Simulation summary

intermediate of the gas-phase oxidative addition NbCp(CO)3 + SiH2Cl2 → NbH(SiHCl2)Cp(CO)3, total spin 0, having both the existing and the new bonds; PW6B95-D3(BJ)//ωB97X-D3(BJ) (remark: not checked against measurements); enthalpy at 298 K relative to the separated reactants: -104.5 kJ/mol
HI* → H* + I* on CH2CHCH2-precovered Rh(111) (3.0 CH2CHCH2/nm²), periodic surface cell of 1.01 square nanometres; rev-vdW-DF2 (remark: this method missed its lab check on clean surfaces' barriers; any barrier to entering the layer is left out; the saddle is mainly another motion than the bond's breaking); energy of the transition state relative to the gas-phase reactant: -0.51 eV